| Crystal | System | Functional | Remark | Result |
|---|---|---|---|---|
| In-Zn-O in the amorphous phase (In:Zn at. ratio 1:3) | O atom (bonded to 2 In and 1 Zn; to 2 In and 2 Zn without the defect; 2.53 Å from the defect) at an O vacancy (charge +2; the missing O was bonded to 2 In and 2 Zn; nearest metals In at 2.2 Å, Zn at 2.5 Å, Zn at 2.5 Å, In at 2.7 Å and In at 3.2 Å) | r2SCAN | not checked against measurements; a learned potential made the glass; without the cell's charged background, about 0.2 eV higher per unit of positive charge; with the core hole its sign may differ | O 1s BE shift (initial state only) vs. mean O BE of the defect-free film -0.02 eV; initial-state O 1s core-level shift (CLS) from the same atom's binding energy in the pristine structure 0.32 eV |
| bare Ru(0001) slab | full inhibitor layer of butylamine (bound by BuNH2 → C4H10N* + ½ H2), surface cell area 1.57 nm², 2.5 molecules nm⁻² | optB88-vdW//r²SCAN+rVV10 | r2SCAN+rVV10 missed its lab check on layers' densities and losses | average energy change of the reaction per molecule -0.96 eV; reaction energy for refilling the vacancy left by the most weakly bound molecule -0.79 eV |